First-principles data

Crystal  Space group  Method  Result
H<sub>4</sub>NiO<sub>2</sub>F<sub>2</sub>  C2/m, #12  HSE06  largest spin moment on one atom 1.718 μB; median energy of the optical transitions 16.83 eV
Au5Al3  Cmmm  r²SCAN  density 13.47 g/cm³; mean distance to the nearest neighbour 2.720 Å; lattice constant a 6.987 Å; lattice constant b 8.645 Å; lattice constant c 4.350 Å; mean distance from the Au site to its first shell of neighbours 2.890 Å